[DFT-r2SCAN] Zn2SeTe (space group I-42d, #122): calculated E_gap = 1.73 eV [experimental value: ZnSe0.5Te0.5 (alloy, F-43m): band gap 2.12 eV]
[PET-OMat-S+D3(BJ) (machine-learned potential)] Mg2TiGeN4 (space group Pmn21): E_f = -1.02 eV/atom
[PET-MAD-S 1.6 (machine-learned potential)] stannite copper cadmium germanium selenide, Ga substitutional on Ge, 1 in 4: substitutional energy = -1.02 eV
[DFT-r2SCAN] Mg2PdNi (space group P4/mmm, #123), Cd substitutional on Mg, 1 in 16: a = 4.204 Å, cell length c = 3.353 Å, mean distance between the dopant and its 12 nearest neighbours = 2.798 Å, ΔV/V (per-atom volumes) = 0.503 %
[DFT-r2SCAN] Ag2In2GeO6 (space group C2/m): θD^el = 300.1 K
[DFT-PBEsol] CaRhBi (space group Pnma, #62), (100) surface plane, 10.9 Å film: mean density of states in a window of roughly ±0.2 eV centred on EF = 0.491 states/eV per atom
[DFT-HSE06] AgIn2PSe2 (space group I-4m2, #119), (100) surface plane, 8.4 Å film: calculated lowest direct band-gap energy E_dir = 0.578 eV
[WC] Ga2AlBAs4 (space group Cm, #8), (010) surface plane, 9.6 Å film: EA = 4.41 eV
[DFT-PBEsol] δ-Pd2Al3 (space group P-3m1, #164), Ge substitutional on Pd, 3.57% Ge: mean density of states in a window of roughly ±0.4 eV centred on EF = 0.221 states/eV per atom
[WC] LaPdPt3Al3 (space group P2/m, #10): mean density of states in a window of roughly ±0.4 eV centred on EF = 0.382 states/eV per atom
[r2SCAN+rVV10] SnPt4S10 (space group P-1, #2), In substitutional on Pt (site 2 of 2), 1 in 8: substitutional energy = 0.38 eV
[HSEsol] Rh3Si (space group I4/mcm, #140), (101) surface plane, 6.5 Å film: mean density of states in a window of roughly ±0.2 eV centred on EF = 0.593 states/eV per atom
[DFT-HSE06] Au8AgIn2 (space group Immm, #71), (001) surface plane, 11.8 Å film (remark: doubtful): work function Φ = 4.46 eV
[DFT-PBEsol] Sc5SiTe4 (space group I4/m, #87), (100) surface plane, 9.1 Å film: work function Φ = 3.40 eV
[PET-OMAD-S (machine-learned potential)] NbW3S7Se (space group P3m1, #156), neutral antisite S on the W sublattice (site 2 of 3), 36-atom cell, from the pure elements (remark: doubtful: it includes the strain energy of another functional's geometry): E_form = 5.11 eV
[DFT-r2SCAN] Cs3Bi3S3TeSe2 (space group Cm, #8): θD^el = 184.0 K